{"compound": "BCuZr", "space_group": "Pmmm, #47", "method": "r²SCAN", "theoretical density [g/cm3]": 7.03, "cohesive energy per atom [eV atom⁻¹]": 5.78, "Fermi-level density of states [per eV per atom]": 0.495}
{"compound": "CaF6FeNa", "space_group": "P312, #149", "method": "r2SCAN+U", "maximum local magnetic moment [μB]": 4.13, "net magnetization [T]": 0.00, "energy by which FM order is favored over the best competing order [meV per magnetic atom]": -1}
{"compound": "Br3I3KNb", "space_group": "R3m, #160", "method": "r2SCAN+rVV10", "volume per atom [Å³ per atom]": 40.1}
{"compound": "Ba2CrSbO6", "space_group": "P-6m2", "method": "r2SCAN+rVV10", "total magnetic moment per atom [Bohr magnetons per atom]": 0.00}
{"compound": "BCr2LiO8", "space_group": "P-4, #81", "method": "HSE", "calculated VBM–CBM gap [eV]": 4.08}
{"compound": "O5V3", "space_group": "P-1, #2", "experiment": "O5V3 (low-temperature phase, P2/c): density 4.72 g/cm³ (298 K, calculated from X-ray cell)", "method": "r2SCAN+U", "theoretical density [g/cm3]": 4.69}
{"compound": "NiAl2S4", "space_group": "P3m1", "method": "r²SCAN", "formation energy per atom [eV atom⁻¹]": -1.01}
{"compound": "Na4S4Si", "space_group": "P4_2/nmc, #137", "method": "GGA-PBE", "volume per atom [Å³ per atom]": 22.3}